Simulation summary

Formula, Symmetry, Case, Functional, Remark, Result
"gallium dangling bond back-bonded to three N atoms with an S atom added, near the interface of Si3N4 on the polar faces of GaN", -, "0.6 Å from the Si3N4/Ga-face GaN(0001) interface (interface 1), on the GaN side", DFT (r2SCAN), "one site in one model; the site was built around H, so may be tight; a lower structure may be missing; the passivant also bonds to other atoms; its rebonding leaves an atom further out short of a bond; not checked against measurements", "passivation reaction energy (negative if exothermic) exchanging atoms with orthorhombic S8 (Fermi level at mid-gap of GaN) 0.62 eV; passivation reaction energy (negative if exothermic) from H2S, releasing H2 (Fermi level at mid-gap of GaN) 0.90 eV"
Ca at the coincidence interface of Mo(001) with TiN(001), -, "one solute atom per 0.79 nm², matched at 8:9 surface cells, rotated by 45°, TiN strained by -0.7% and -0.7%", DFT (r2SCAN), "not checked against measurements; an idealized interface, with no sites tried inside the TiN", solute segregation energy to the free TiN fracture surface relative to a substitutional site in bulk Mo (negative if bound) -2.02 eV
tetragonal (P42/nmc) ZrO2 with La on 9.38% of the cation sites and V on 9.38% of the cation sites, -, "stress-free, one quasi-random Zr26La3V3O64 cell", DFT (LDA), "the same calculation in r2SCAN+rVV10 missed its lab check; the polar phase is strongly distorted; the tetragonal cell is distorted, and is tetragonal only on average", E − E_Pca2_1 -54.4 meV per formula unit
Al, Fm-3m, "randomly distributed substitutional Ta on Al sites, 2.9 for every 100 atomic sites of the perfect crystal", DFT (PBEsol), -, shortest Ta–Ta distance 2.78 Å; d_min(Ta–Al) 2.78 Å; shortest Al–Al distance 2.71 Å
gas-phase insertion of Cu(acac) into CH4 to form CuH(acac)(CH3), -, acac: acetylacetonate, PBE0-D3(BJ)//ωB97X-D3(BJ), "the same calculation in ωB97M-V missed its lab check on transition metals' reaction enthalpies; a species has a lower, rearranged form; a species is a high-lying triplet, not what would really form", ΔH of reaction at 298 K 243.2 kJ/mol
inverse spinel SnZn2O4, P4122, "Pt atom occupying a Zn lattice site, site 4a, first coordination shell 6 × O, average site–O distance 2.13 Å", DFT (r2SCAN), this charge state isn't settled, "d_min(Pt–O), q = +2 2.03 Å; displacement of Pt from the lattice site in charge state +2 0.12 Å; d_min(Pt–O), q = +1 2.05 Å; displacement of Pt from the lattice site in charge state +1 0.12 Å"
Al2O3 on (0001) 4H-SiC, -, Al atom (bonded to 3 O at 1.77 to 2.17 Å and 1 C at 1.91 Å; 2.1 Å from the defect's centre; 0.9 Å into the amorphous Al2O3 from the interface at the C face (000-1) of 4H-SiC) at an O vacancy (charge +2; 1.8 Å into the amorphous Al2O3 from the interface at the C face (000-1) of 4H-SiC) in a stack, r²SCAN ΔSCF on HSE06 geometries, atoms' shifts narrowly missed their lab check; one small model of the interface; includes a wider rearrangement of the stack; atoms move off their sites; the frozen core made Al's shifts 12% off in test molecules, Al 2p core-level shift (CLS) referenced to the same atom in the defect-free cell 1.15 eV
a shorted capacitor of polar (Pca21) Hf0.5Zr0.5O2 (001) between O-ended RuO2(100) electrodes, -, "8 cation planes thick, ordered alloy, rutile RuO2 strained to fit the film, abrupt single-domain model, polarization counted from cubic fluorite, with 1/2 O removed and 1/2 F added for each outermost cation at its top interface, polarized toward the top interface, at the interface that the polarization points away from", r²SCAN+rVV10, not checked against measurements; an electrode reconstructed; the film reconstructed here, "interfacial Hf–Ru contact density (Hf in the film, Ru in the electrode) 6.3 per nm²; shortest Hf(film)–Ru(electrode) distance 3.06 Å; mean contact distance between the film's hafnium and the electrode's ruthenium atoms 3.21 Å"
the gas-phase protolysis Ta(CH3)3(OH)Cl + H2O → Ta(CH3)3(OH)2 + HCl, -, -, PW6B95-D3(BJ)//ωB97X-D3(BJ), the same calculation in ωB97M-V missed its lab check on activation energies, activation enthalpy ΔH‡ at 298 K for the singlet pathway from isolated reactants 31.3 kJ/mol
amorphous In-Ga-Zn-O (In:Ga:Zn = 10:1:1), -, "Ga atom (bonded to 5 O; 3.50 Å from the defect) at interstitial H (charge -1; as H on metal; nearest metals In at 1.8 Å, Zn at 2.7 Å, In at 2.9 Å, In at 3.3 Å and Ga at 3.3 Å)", HSE06 on r²SCAN geometries, such values missed their lab check; a learned potential made the glass; the structure isn't a minimum in HSE06; usually not the lowest form at this charge, C_Q(⁷¹Ga) 23.2 MHz
elementary step HCOOH* ⟶ HCOO* + H* on a Rh(211) surface precovered with hexafluoroacetylacetonate at 1.7 nm⁻², -, "1.78 nm² cell, hfac: hexafluoroacetylacetonate", r²SCAN+rVV10//rev-vdW-DF2, not checked against measurements; the layer has a lower arrangement that the search missed; the search may have missed a lower arrangement of the layer; the slab's lower magnetic state isn't used, ΔE_r (each adsorbed species calculated separately) -0.75 eV
TiSi, Pnma, Sn atom occupying a Si lattice site, PBEsol on r²SCAN geometries, not checked against measurements, "Sn impurity formation energy, referenced to bulk Sn and bulk Si 2.00 eV"
dissociation of adsorbed ZnI into adsorbed Zn and I on Cu(111), -, -, RPBE//rev-vdW-DF2, this method puts whole depositions too far uphill; an adsorbate has partly split, ΔE_r (each adsorbed species calculated separately) -0.05 eV
GaP (F-43m) with Sn on 6.25% of the Ga sites (1.5×10²¹ cm⁻³), -, "periodic array of neutral dopants, at the undoped r2SCAN lattice, no spin-orbit coupling", HSE06 on r²SCAN geometries, not checked against measurements, "ratio of doped to pristine band group velocity at the Fermi level, with supercell folding corrected for 1; retained spectral weight (unfolded band, Fermi surface) 88 %; Sn character of the band at the Fermi surface 12 %; Fermi-surface band character from the original atom on the dopant site, before substitution 3.8 %"
Al(CH3)2Cl adsorbed on Al-terminated Al3Ta(110) precovered with 5.7 I per nm², -, 1.4 nm² cell, rev-vdW-DF2, this method missed its lab check on clean surfaces, adsorption energy E_ads (negative = bound) -1.01 eV
amorphous In-Ga-Zn-O (In:Ga:Zn = 5:1:6), -, "O atom (bonded to 1 In and 3 Zn; 3.46 Å from the defect) at an O vacancy with one H 3.7 Å away (charge -1; as H on metal; the missing O was bonded to 2 In and 2 Zn; the metals nearest to the vacant site are Zn at 1.8 Å, In at 2.0 Å, Zn at 2.3 Å, In at 2.7 Å and In at 3.4 Å)", DFT (r2SCAN), "not checked against measurements; a learned potential made the glass; it may ionize in a larger cell; metals trap two of the electrons, and in HSE06 such forms are almost never as stable as charge +1; without the cell's charged background, about 0.2 eV higher per unit of positive charge; with the core hole its sign may differ", O 1s BE shift (initial state only) vs. mean O BE of the defect-free film -0.20 eV; initial-state oxygen 1s core-electron binding energy minus that of the same atom without the defect -0.02 eV
vapor-phase oxidative addition (OA) step W(CO)5 + GeH4 → WH(GeH3)(CO)5, -, -, ωB97X-D3(BJ), "a species has a lower, rearranged form", separation in the product of the germanium and hydrogen atoms whose bond was cleaved 4.14 Å; Mayer bond order between the formerly bonded Ge and H atoms in the product 0.02; new W–Ge bond length in the product 2.67 Å; Mayer bond order of the product's new tungsten–germanium bond 0.66; new W–H bond length in the product 1.76 Å; Mayer bond order of the product's new tungsten–hydrogen bond 0.67
amorphous GaZnO_x (Ga/Zn = 1/1), -, "Zn atom (neighbours O at 1.93, 1.99 and 2.00 Å; H at 1.70 Å; nearest metal Zn at 2.80 Å; 1.7 Å from the defect) at an O vacancy holding one H (charge 0; as H on metal; the missing O was bonded to 1 Ga and 2 Zn; nearest metals Zn at 1.6 Å, Ga at 1.9 Å, Zn at 1.9 Å, Ga at 3.3 Å and Ga at 3.4 Å)", HSE06 on r²SCAN geometries, a learned potential made the glass; this form is never the stable one in HSE06, s contribution to the local spin moment in the PAW sphere 0.010 electrons; p-orbital spin population in the atom's PAW sphere 0.013 electrons; d component of the site-projected spin magnetisation (PAW sphere) 0.005 electrons
alpha-quartz SiO2, P3221, "vacancy of O next to a vacancy of Si, in its lowest form at each charge", hybrid DFT (HSE06), depends on the cell's size; not checked against measurements, "pressure derivative of the (0/-1) level position above the valence-band maximum 92 meV/GPa; pressure coefficient of the (0/-1) transition level relative to the conduction band, as depth below the CBM 14 meV/GPa"
"Si0.5Ge0.5(100)-(2×1), with one Cl on each dimer atom", -, "C atom (in C5H5Mg; bonded to H, 2 C and Mg; one of 5 alike) of reacted MgCp2 (turned into C10H10ClMg (with Cl from the slab, on Cl and Si)), coverage 0.82 per nm²", r²SCAN on r²SCAN+rVV10 geometries, one random arrangement of the alloy; other products may be lower, "initial-state Bader charge of C (no core hole) -0.28 e; final-state Bader charge of C, including the core-hole charge -1.29 e; extra electrons in the adsorbate's Bader volumes with the core hole relative to the ground state (overestimate of charge transfer) 0.13; CLS_max − CLS_min for C 1s over like atoms (initial state) 0.10 eV"
bare β-Mo2N(001), -, "ordered monolayer of the amine C8H19N (R-NH2 → RNH2*, R = octyl), 5.54 molecules per nm², 1 per cell", BEEF-vdW on rev-vdW-DF2 geometries, "this kind of calculation missed its lab check; r2SCAN+rVV10's magnetism here may be an artefact; such changes were mostly too negative; its size may be too small, as electrons can leak through the layer", work function shift relative to the uncoated surface -2.15 eV
"H-covered Si(001)-(2×1) with rebonded SB step edges, apart from the reacting sites", -, "reaction SiCl3* + H* → SiCl2* + HCl(g) (elimination from an adsorbed fragment; the group's Cl leaves with the other site's H, and its Si atom bonds to that site) at two neighbouring rebonded atoms at a step's foot (Si-SiCl3 and Si-H), 4.73 nm² supercell", r²SCAN+rVV10, -, "ZPE correction to the reaction energy, with separated products as the final state -0.07 eV"
GaF3(01-12) at its fivefold site, -, "reaction Ga* + 3 F* + 3 C2H6(g) → Ga vacancy + Ga(C2H5)3(g) + 3 HF(g) at a top Ga atom (originally bonded to 5 F), 2.01 nm² cell", RPBE//r²SCAN+rVV10, r2SCAN+rVV10 missed its lab check on which materials etch, overall reaction energy per removed atom 5.44 eV
solution reaction HCl + Sn(OH)3(OSnF2(OH)) → SnF2Cl(OH) + Sn(OH)4 (solvent: water), -, "1 molar in pure water, molecules treated as undissociated, explicit solvent omitted", ωB97M-V/C-PCM//B3LYP-D4, checked against only a few measurements, G(products) − G(reactants) at 25 °C -54.6 kJ/mol